- half-Heusler AlLiSi: HSE06 calculated band gap E_g 0.47 eV
- AsRbSe2 (space group Cc): r2SCAN+rVV10 calculated band gap E_g 2.28 eV